Within hybrid DFT (HSE06), interstitial H at the TiC(111)/4H-SiC(0001) interface (3.05×10¹⁴ per cm²) (remark: a nearly equal site gives another shift; a lone dopant may differ; an idealized interface; the same calculation in r2SCAN failed its lab check on Si and Ge) is found to have an E(interstitial, bulk 4H-SiC) − E(main interface site) of 2.90 eV, an E(interstitial at interface) − E(main interface site) of 0.00 eV and a ΔE (main interface site → interstitial site in bulk TiC) of 0.66 eV. Within DFT (r2SCAN), B-doped TaSi2(10-10)/Si(001) interface (B on Si site) (1.12×10¹⁴ per cm²) (remark: a nearly equal site gives another shift; the contact is strongly strained; an idealized interface; this method failed its lab check) is found to have an E(interstitial at interface) − E(main interface site) of 0.00 eV, an E_rel (Si site, TaSi2 atomic layer 2, main interface site = 0) of 0.01 eV and an energy for Si-site substitution in the TaSi2 interior with respect to the main interfacial site of 0.71 eV. Within hybrid DFT (HSE06), antimony substituted for germanium or silicon at the interface of Ge grown on Si(110) (1.59×10¹⁴ per cm²) is found to have an energy on the substitutional site in the interior of Si relative to the main interface site of -0.02 eV, an energy for Si-site substitution in the third atomic layer of Si with respect to the main interfacial site of 0.01 eV, a ΔE (substituting for Ge in Ge atomic layer 2, relative to the main interface site) of 0.00 eV and an energy on the substitutional site in the interior of Ge relative to the main interface site of -0.02 eV. substitutional Ga at the Al(001)/Si(001) interface, on the Si site (1.69×10¹⁴ per cm²) was studied in DFT (r2SCAN) (remark: another sort of site lies lower; the contact is strongly strained; an idealized interface; this method failed its lab check), where its energy on the substitutional site in the interior of Si relative to the main interface site equals 0.64 eV, its relative energy ΔE (Si site, Si atomic layer 6, main interface site = 0) equals 0.61 eV, its energy for Si-site substitution in the third atomic layer of Si with respect to the main interfacial site equals 0.39 eV, its ΔE (substituting for Si in Si atomic layer 2, relative to the main interface site) equals 0.36 eV, its energy change on moving the impurity from the main interface site to a substitutional site in the first silicon atomic layer equals 0.00 eV and its energy change on moving the impurity from the main interface site to a substitutional site in the first aluminum atomic layer equals -0.33 eV. Within DFT (r2SCAN), Te in place of Si at the interface of GaP on Si(001) (1.69×10¹⁴ per cm²) is found to have an energy on the substitutional site in the interior of Si relative to the main interface site of 0.23 eV, an energy change on moving the dopant from the main interface site to the Si lattice site in the seventh atomic layer on the Si side of 0.22 eV, an energy for Si-site substitution in the third atomic layer of Si with respect to the main interfacial site of 0.31 eV, a ΔE (substituting for Si in Si atomic layer 2, relative to the main interface site) of 0.00 eV and an energy change on moving the impurity from the main interface site to a substitutional site in the first silicon atomic layer of 0.09 eV. Sn substituting for Ge or Si at the NiSi0.5Ge0.5(10-1)/Si0.5Ge0.5(111) interface (1.88×10¹⁴ per cm²) was studied in DFT (r2SCAN) (remark: an idealized interface; this method failed its lab check), where its E_rel (Ge site, NiSi0.5Ge0.5 atomic layer 2, main interface site = 0) equals 0.16 eV and its energy for Ge-site substitution in the NiSi0.5Ge0.5 interior with respect to the main interfacial site equals 0.48 eV. SiO2/Si(001):Al_Si, interface site, rough model (1.69×10¹⁴ per cm²) was studied in DFT (r2SCAN) (remark: a nearly equal site gives another shift; energies inside the insulator are largely the cost of charging the slab; an idealized interface; this method failed its lab check), where its energy on the substitutional site in the interior of Si relative to the main interface site equals 0.93 eV, its relative energy ΔE (Si site, Si atomic layer 6, main interface site = 0) equals 0.91 eV, its energy for Si-site substitution in the third atomic layer of Si with respect to the main interfacial site equals 0.71 eV, its E(X_Si, interface) − E(X, main interface site) equals 0.19 eV, its energy change on moving the impurity from the main interface site to a substitutional site in the first silicon atomic layer equals 0.00 eV and its energy for Si-site substitution in the SiO2 interior with respect to the main interfacial site equals 2.04 eV. the Si0.5Ge0.5/Si(110) heterostructure with an interfacial Ge or Si atom replaced by P (1.19×10¹⁴ per cm²) was studied in DFT (r2SCAN) (remark: the alloy is an ordered stand-in), where its energy for Si-site substitution in the Si0.5Ge0.5 interior with respect to the main interfacial site equals 0.08 eV. Pt substituting for Ni at the NiSi0.5Ge0.5(010)/Si0.5Ge0.5(001) interface (1.62×10¹⁴ per cm²) was studied in DFT (r2SCAN) (remark: an idealized interface; this method failed its lab check), where its energy for Si-site substitution in the Si0.5Ge0.5 interior with respect to the main interfacial site equals 1.76 eV, its energy for Ge-site substitution in the Si0.5Ge0.5 interior with respect to the main interfacial site equals 1.71 eV, its E_rel (Ni site, NiSi0.5Ge0.5 atomic layer 2, main interface site = 0) equals 0.00 eV, its energy difference (Ni site in the 3rd atomic plane of NiSi0.5Ge0.5 minus main interface site) equals 0.40 eV and its energy for Ni-site substitution in the NiSi0.5Ge0.5 interior with respect to the main interfacial site equals 0.37 eV. Within DFT (r2SCAN), SiO2/Si(110):As_Si, interface site, abrupt model (1.59×10¹⁴ per cm²) (remark: a nearly equal site gives another shift; energies inside the oxide are probably several eV too high; an idealized interface; this method failed its lab check) is found to have an energy for O-site substitution in the SiO2 interior with respect to the main interfacial site of 0.81 eV. Within hybrid DFT (HSE06), NiAl(001)/GaAs(001) interface with Te substituted for As (1.56×10¹⁴ per cm²) (remark: a lone dopant may differ; an idealized interface; the same calculation in r2SCAN failed its lab check on Si and Ge) is found to have an energy for As-site substitution in the GaAs interior with respect to the main interfacial site of 1.25 eV, an energy difference (As site in the 3rd atomic plane of GaAs minus main interface site) of 0.40 eV and an energy difference ΔE for As-site substitution in the first GaAs atomic layer, measured from the main interface site of 0.00 eV. Within DFT (r2SCAN), Te substituting for Si at the C49-TiSi2(131)/Si(111) interface (1.3×10¹⁴ per cm²) (remark: an idealized interface; this method failed its lab check) is found to have an energy on the substitutional site in the interior of Si relative to the main interface site of 2.15 eV, a relative energy ΔE (Si site, Si atomic layer 6, main interface site = 0) of 1.89 eV, an energy for Si-site substitution in the third atomic layer of Si with respect to the main interfacial site of 0.37 eV, an energy change on moving the impurity from the main interface site to a substitutional site in the first silicon atomic layer of 0.00 eV, a ΔE (Si-substitutional, 1st atomic layer of C49-TiSi2, vs. main interface site) of 0.36 eV and an energy cost of moving the impurity from the main interface site to a substitutional Si site in the bulk of C49-TiSi2 of 2.33 eV.